Calculations on the reaction P-O + HCl → P-Cl + H-O of one molecule with one P-O bond in amorphous Si₂₈B₆P₄O₇₅ (BPSG, 3 B : 2 P : 14 Si) (for one 1.56 Å P–O bond chosen for a low-energy transition state, attacked P bonded to 4 O, leaving O bonded to 1 P and 1 Si with a bond angle of 134°) with PBE0-D3(BJ) on r2SCAN+rVV10 geometries (remark: the same calculation in r2SCAN+rVV10 missed its lab check on reaction energies; the glass is a bond-switching model) yield a ΔE_r with respect to the isolated gas molecule and the empty glass host (exothermic if < 0) of 0.69 eV.
Calculations on the etch step (*O)SiF3 + *Si-F → *O-*Si + SiF4(g), where the two that stay were already bonded before the step (SiF4 leaving, with a neighbour's F; once the site has reacted with 1 HF) on amorphous SiO2 with 4.1 F per nm² (at the Si that starts bonded to F at 1.56, F at 1.57, F at 1.57 and O at 1.61 Å, whose 1.61 Å bond breaks, 1.45 nm² cell) with rev-vdW-DF2//r2SCAN+rVV10 (remark: r2SCAN+rVV10 missed its lab check on desorption; one patch of a glass that a learned potential made; one site of one small amorphous model; the surface is metastable, as it has a lower form) yield a reaction energy to separated products of 2.99 eV.
Calculations on the dissociation of adsorbed CH₃ into adsorbed CH₂ and adsorbed H on the Si-terminated (011) surface of PtSi (b < a < c setting) precovered with 15.8 Si per nm² (periodic surface cell of 1.58 square nanometres) with optB88-vdW//rev-vdW-DF2 (remark: not checked against measurements; the surface itself rearranges; the layer rearranges into a lower form than its reference; an adsorbed state may be short-lived; the search may have missed a lower arrangement of the layer) yield a reaction energy with each species adsorbed separately of 0.20 eV.
Calculations on the dissociation of adsorbed Hf(NH₂)F into adsorbed Hf(NH₂) and F on the Hf/N-terminated HfN(100) surface with optB88-vdW//rev-vdW-DF2 (remark: this method puts whole depositions too far uphill) yield a reaction energy with each species adsorbed separately of 0.96 eV.